formula & space group & system & method & result \\
\hline
potassium actinium chloride (KAcCl4) & P4/mmm & point defect Li(K), 1 out of 4 & r2SCAN & length of lattice vector a 4.987 Å; c-axis lattice parameter 7.274 Å; average distance from the dopant site to its 8 nearest neighbors 3.226 Å; ΔV_atom/V_atom -1.825 % \\
Ga4Al4PAs7 & R3 & - & r2SCAN & length of lattice vector a 9.799 Å; c-axis lattice parameter 12.01 Å \\
M-type YTaO4 & - & point defect Mo(Ta), with 12.5% molybdenum & HSE06 & length of lattice vector a 6.962 Å; b 10.96 Å; c-axis lattice parameter 5.046 Å; average distance from the dopant site to its 4 nearest neighbors 1.865 Å; ΔV_atom/V_atom -0.090 % \\
Ti2Pt9In & P4/mmm & V substituting for Ti, 1 in 4 & r2SCAN & length of lattice vector a 3.944 Å; c-axis lattice parameter 11.87 Å; average distance from the dopant site to its 12 nearest neighbors 2.760 Å; ΔV_atom/V_atom -0.261 % \\
Mg4Au3Ga & P4/mmm & Zn substituting for Ga, 1 in 4 & r2SCAN & length of lattice vector a 3.260 Å; c-axis lattice parameter 13.32 Å; average distance from the dopant site to its 14 nearest neighbors 3.064 Å; ΔV_atom/V_atom -0.651 % \\
intermetallic CoNi3Cu3 & R3m & point defect Ag(Cu) (next to 9 Cu and 3 Ni), with 16.7% silver & r2SCAN & length of lattice vector a 2.526 Å; c-axis lattice parameter 43.47 Å; average distance from the dopant site to its 12 nearest neighbors 2.647 Å; ΔV_atom/V_atom 4.564 % \\
Ga3Al3P4As2 & Pm & point defect Sb(As) (next to 1 Al and 3 Ga), 1 out of 4 & r2SCAN & length of lattice vector a 6.830 Å; b 3.944 Å; c-axis lattice parameter 9.641 Å; average distance from the dopant site to its 4 nearest neighbors 2.561 Å; ΔV_atom/V_atom 2.146 % \\
lanthanum selenide (La2Se3) & P21/m & - & r2SCAN & length of lattice vector a 8.380 Å; b 4.284 Å; c-axis lattice parameter 8.563 Å \\
Tl2InTiCl6 & R-3 & Br substituting for Cl, 1 in 18 & r2SCAN & length of lattice vector a 7.925 Å; c-axis lattice parameter 16.51 Å; mean shortest interatomic distance from the doping site 2.661 Å; ΔV_atom/V_atom 1.422 % \\
ordered ZnSnP0.5Sb1.5 & C2 & - & PBEsol & length of lattice vector a 13.65 Å; b 6.124 Å; c-axis lattice parameter 6.101 Å; calculated density 5.548 g/cm³; average nearest-neighbour interatomic distance 2.509 Å; lattice parameter β (conventional cell) 116.2 degrees \\
Y6As2Sb3Bi & P-1 & - & r2SCAN & length of lattice vector a 4.303 Å; b 8.653 Å; c-axis lattice parameter 9.641 Å \\
intermetallic TiWCo4 & P-6m2 & point defect Hf(Ti), 1 out of 6 & r2SCAN & length of lattice vector a 4.735 Å; c-axis lattice parameter 7.698 Å; average distance from the dopant site to its 16 nearest neighbors 2.832 Å; ΔV_atom/V_atom 0.879 % \\
YAP (YAlO3) & - & point defect Ti(Al), 1 out of 8 & HSE06 & length of lattice vector a 5.389 Å; b 7.381 Å; c-axis lattice parameter 5.191 Å; average distance from the dopant site to its 6 nearest neighbors 2.007 Å; ΔV_atom/V_atom 1.938 % \\
indium gallium aluminum nitride (In4GaAlN6) & R3 & point defect Ge(In) (site 2 of 2), 1 out of 8 & r2SCAN & length of lattice vector a 5.852 Å; c-axis lattice parameter 16.64 Å; average distance from the dopant site to its 4 nearest neighbors 1.943 Å; ΔV_atom/V_atom -1.370 % \\
barium nickel silicide (BaNi2Si) & P63/mmc & - & r2SCAN & length of lattice vector a 4.043 Å; c-axis lattice parameter 11.14 Å; calculated density 5.953 g/cm³; average nearest-neighbour interatomic distance 2.546 Å; shortest nearest-neighbor distance 2.357 Å \\
In5Ga3Se8 & P3m1 & Zn substituting for In (site 5 of 5), 1 in 15 & r2SCAN+D3(BJ) & length of lattice vector a 3.922 Å; c-axis lattice parameter 32.66 Å; average distance from the dopant site to its 4 nearest neighbors 2.482 Å; ΔV_atom/V_atom -1.488 % \\
4Hb-TaS2 & - & point defect Se(S) (site 1 of 2), 1 out of 24 & r2SCAN+D3(BJ) & length of lattice vector a 3.345 Å; average distance from the dopant site to its 3 nearest neighbors 2.582 Å; ΔV_atom/V_atom 0.470 % \\
WO2 & Fm-3m & Sc substituting for W, 1 in 8 & r2SCAN & length of lattice vector a 4.914 Å; average distance from the dopant site to its 8 nearest neighbors 2.229 Å; ΔV_atom/V_atom 0.653 % \\
intermetallic CaScPt2Ga2 & P-3m1 & point defect Hf(Sc), 1 out of 6 & r2SCAN & length of lattice vector a 4.379 Å; c-axis lattice parameter 6.981 Å; average distance from the dopant site to its 12 nearest neighbors 2.902 Å; ΔV_atom/V_atom 0.148 % \\
BaPt3Ni2 & P6/mmm & - & r2SCAN & length of lattice vector a 5.483 Å; c-axis lattice parameter 4.020 Å \\
Cu2Al5 & R-3m & Sn substituting for Al (next to 12 Al), 1 in 35 & r2SCAN & length of lattice vector a 2.799 Å; c-axis lattice parameter 45.43 Å; average distance from the dopant site to its 12 nearest neighbors 2.893 Å; ΔV_atom/V_atom 1.451 % \\
calcium nickel copper silicide (Ca2Ni3CuSi2) & P3m1 & - & r2SCAN & length of lattice vector a 3.981 Å; c-axis lattice parameter 9.896 Å \\
hexagonal LiO & - & point defect Au(Li) (site 2 of 2), with 2.78% gold & HSE06 & length of lattice vector a 3.178 Å; c-axis lattice parameter 7.712 Å; average distance from the dopant site to its 6 nearest neighbors 2.342 Å; ΔV_atom/V_atom 5.104 % \\
intermetallic Ba2GaBi5 & I4mm & - & PBEsol & length of lattice vector a 6.966 Å; c-axis lattice parameter 10.54 Å \\
Hg14Zn2AsTe15 & Cm & - & r2SCAN & length of lattice vector a 15.83 Å; b 9.146 Å; c-axis lattice parameter 15.93 Å \\
CaAuInGa & Cmc21 & - & r2SCAN & length of lattice vector a 4.555 Å; b 10.60 Å; c-axis lattice parameter 7.178 Å; calculated density 8.082 g/cm³; average nearest-neighbour interatomic distance 2.844 Å; shortest nearest-neighbor distance 2.737 Å \\
gallium telluride (Ga2Te5) & I4/m & point defect Pb(Te) (4-fold site), 1 out of 20 & r2SCAN & length of lattice vector a 8.191 Å; c-axis lattice parameter 6.887 Å; average distance from the dopant site to its 4 nearest neighbors 3.237 Å; ΔV_atom/V_atom 0.524 % \\
tantalum titanium carbide (TaTi4C5) & I4/m & - & r2SCAN & length of lattice vector a 6.892 Å; c-axis lattice parameter 4.356 Å \\
In2GaTe2Se & C2 & point defect I(Se), 1 out of 5 & r2SCAN & length of lattice vector a 7.553 Å; b 12.73 Å; c-axis lattice parameter 4.261 Å; average distance from the dopant site to its 6 nearest neighbors 3.247 Å; ΔV_atom/V_atom 3.579 % \\
ordered HfSn0.5Ge0.5O4 & Pmmm & point defect F(O) (next to 1 Hf and 2 Sn), 1 out of 24 & r2SCAN & length of lattice vector a 3.159 Å; b 6.644 Å; c-axis lattice parameter 6.775 Å; average distance from the dopant site to its 3 nearest neighbors 2.188 Å; ΔV_atom/V_atom 1.337 % \\
La4BiAsSe2 & P2/m & - & r2SCAN & length of lattice vector a 7.641 Å; b 4.438 Å; c-axis lattice parameter 7.739 Å; lattice parameter β (conventional cell) 109.5 degrees \\
Cd5ZnS4Se2 & Pmm2 & point defect Al(Cd) (next to 2 S and 2 Se), 1 out of 20 & r2SCAN & length of lattice vector a 4.148 Å; b 12.51 Å; c-axis lattice parameter 5.869 Å; average distance from the dopant site to its 4 nearest neighbors 2.361 Å; ΔV_atom/V_atom -0.191 % \\